SCAN predicts that a Zn_Li center in intermetallic LiPt2Sn (P63/mmc, #194) (1 of 8 replaced) has an electronic DOS in a window of about ±0.4 eV centered on the Fermi energy of 0.411 states/eV per atom. HSEsol gives the (0001) surface of iron oxide (Fe2O3) (R-3c, #167) (film thickness 4.4 Å) a net spin moment of 1.20 μB per atom. r2SCAN gives perovskite GdScO3(100) (film thickness 11.5 Å) (remark: doubtful: it includes the strain energy of another functional's geometry) a surface energy of 1.37 J/m2. PBE predicts that Al12Sb3PAs8 (Cm, #8) (remark: doubtful) has an electron band mass of 0.35 mₑ.